{"compound": "Mg2ZnAs2", "space_group": "Ibam", "system": "-3% uniaxial strain along [001]", "method": "r2SCAN", "strain energy per atom [meV per atom]": 2.657, "σ (uniaxial, tension positive) [GPa]": -1.508}
{"compound": "Ag4 Ni5", "space_group": "I4/mmm, tetragonal", "method": "EAM (force field)", "volume [A^3/atom]": 14}
{"compound": "ordered MgSe0.5S0.5", "space_group": "P-4m2, tetragonal", "system": "-3% uniaxial strain along [100]", "method": "HSE06", "calculated energy gap [eV]": 3.7}
{"compound": "Cu2 Pt1 Sc2", "space_group": "I4/mmm, tetragonal", "system": "-2.4% uniaxial strain along [110]", "method": "rMS-RPBEl", "density of states N(E) averaged over approximately EF ± 0.2 eV [states/eV per atom]": 0.372}
{"compound": "filled skutterudite CaRu4Sb12", "method": "PET-OMat-S (machine-learned potential)", "remark": "without LO-TO splitting", "highest optical phonon frequency at Γ [1/cm]": 210}
{"compound": "ordered In0.75Ga0.25TaO4", "space_group": "C2, monoclinic", "method": "LDA+U", "conduction-band effective mass [m_0]": 0.99}
{"compound": "Cr1 Ni9 Sc2", "space_group": "P4/mmm, tetragonal", "system": "+0.5% uniaxial strain along [001]", "method": "BEEF-vdW", "total magnetic moment per atom [Bohr magnetons per atom]": 0.1}
{"compound": "Na4Ga4As3P", "space_group": "P1", "method": "LDA", "remark": "doubtful: the gap is so narrow that the bands may be crossed or inverted", "calculated energy gap [eV]": 0.1}
{"compound": "Cu2CdHfSe4", "space_group": "I-42m", "system": "+1% uniaxial strain along [001], other dimensions held", "method": "TASK", "calculated energy gap [eV]": 1.4}
{"compound": "Ag1 Li1 Ni2 Sc4", "space_group": "R-3m, rhombohedral", "method": "HSE06", "formation energy [eV per atom]": -0.3}
{"compound": "In2 Mg1 O4", "space_group": "Cmce, orthorhombic", "method": "mBJ", "harmonic mean of the directional hole effective masses [m_0]": 1.210}
{"compound": "Hf3 Mn2 Pd1", "space_group": "P4/mmm, tetragonal", "system": "+2% biaxial strain in the (110) plane", "method": "LDA", "calculated energy gap [eV]": 0.0}
{"compound": "CoIrAl2Cu2", "space_group": "C2/m", "method": "r2SCAN", "calculated energy gap [eV]": 0.0}
{"compound": "Ag1 Ca2 S4 Sc1", "space_group": "P2/m, monoclinic", "method": "MACE-MPA-0 (machine-learned potential)", "remark": "without LO-TO splitting", "highest optical phonon frequency at Γ [1/cm]": 277}
{"compound": "Ir2 Mg1 Sn2", "space_group": "P-3m1, trigonal", "method": "HSE06", "bulk modulus B [GPa]": 144}
{"compound": "Cr3MnSe8", "space_group": "R-3m", "method": "r²SCAN-L", "remark": "doubtful: it includes the strain energy of another functional's geometry", "formation energy [eV per atom]": -0.6}